| formula | symmetry | system | theory | remark | result | measured |
|---|---|---|---|---|---|---|
| orthorhombic indium(III) tungstate | - | - | HSE06 | - | electronic contribution to the dielectric constant 2.67; frequency of the lowest Γ-point optical mode 29 cm⁻¹; maximum zone-center phonon frequency with LO-TO splitting 1055 cm⁻¹ | - |
| Hf3C2O | C2/m | wavelength: 633, thickness: 10 | r2SCAN, for the best-conducting or the mean polarisation | above a zero of ε1 at 2.42 eV that is too damped to count | energy of the first plasmon for the polarisation of highest conductivity or averaged over polarisations 20.21 eV | - |
| Li$_{4}$Mn$_{3}$Fe(BO$_{3}$)$_{4}$ | No. 1 | - | r2SCAN+U | - | largest atomic magnetic moment 4.13 Bohr magnetons; μ_0M_s 0.00 T; energy change from FM to the most stable non-FM ordering -7 meV per magnetic atom | - |
| Nb$_{3}$Te$_{2}$ (niobium telluride) | No. 139 | - | a learned potential, harmonic, on a structure that the potential relaxed and DFT didn't | - | lowest Γ-point optical phonon frequency from a machine-learned potential (negative if imaginary) 48 cm⁻¹; highest zone-centre mode wavenumber from an ML force field neglecting LO/TO splitting 267 cm⁻¹; lowest vibrational wavenumber among modes that double the unit cell (machine-learned force field, negative when imaginary) 18 cm⁻¹; wavenumber of the largest imaginary mode from a machine-learned force field (written as negative, 0 if absent) 0 cm⁻¹; phonon ω$_{max}$ (MLIP) 267 cm⁻¹; average vibrational frequency calculated with a machine-learned force field 150 cm⁻¹ | - |
| Nb$_{2}$VC$_{2}$ (niobium vanadium carbide) | No. 166 | - | r2SCAN | - | formation energy from the elements -0.6 eV/atom | - |
| K$_{3}$SbSe$_{3}$ | No. 198 | - | r2SCAN+rVV10 | - | formation energy from the elements -1.1 eV/atom | - |
| Y3Rh | Pnma | - | r2SCAN | - | density 5.63 g/cm3; energy relative to the most stable decomposition products -7 meV per atom; E$_{coh}$ 4.97 eV/atom; N(E$_{F}$) 0.91 per eV per atom | - |
| scheelite-type rubidium perrhenate (0 0 1) surface | - | - | r2SCAN+rVV10 | - | surface energy per unit area 0.3 J/m2 | - |
| Cd$_{3}$BeSe$_{4}$ (cadmium beryllium selenide) | No. 121 | carriers: holes | a model fitted to full electron-phonon transport (PBEsol, on bands fitted to HSE06's, with spin-orbit coupling) | - | maximum p-type power factor (direction-averaged, from a model fitted to full matrix elements) 7.2 μW/(cm K²) | - |
| Bi$_{2}$ScS$_{4}$Br | No. 11 | - | r2SCAN+rVV10 | - | formation energy from the elements -1.0 eV/atom | - |
| Cu4TiTe4 | P-43m | - | DD-r2SCANH with spin-orbit coupling | - | theoretical VBM–CBM gap 1.5 eV | - |
| HgCdTeSe | No. 160 | - | r2SCAN+rVV10 | - | cell volume per atom 32 Å3/atom | - |
| schafarzikite (FeSb$_{2}$O$_{4}$) | - | - | r2SCAN+U | - | largest atomic magnetic moment 3.47 Bohr magnetons; μ_0M_s 0.00 T; energy change from FM to the most stable non-FM ordering -16 meV per magnetic atom | ordered moment = 3.8 μB (for Fe, 4.2 K) |
| Sb$_{2}$Te$_{2}$S | No. 166 | - | rev-vdW-DF2 | - | formation energy from the elements -0.2 eV/atom | - |
| Mg$_{3}$Rh$_{4}$Cd intermetallic | No. 166 | (10-17)-oriented surface | r2SCAN | - | surface energy per unit area 1.7 J/m2 | - |
| LaTiN$_{2}$ (lanthanum titanium nitride) | No. 59 | - | r2SCAN | - | cell volume per atom 14 Å3/atom | - |